Task: estimate the MACE-MPA-0+D3(BJ) (machine-learned potential) result for α-quartz silica (space group No. 154).
Answer: energy relative to the I41/amd phase -60.33 meV/atom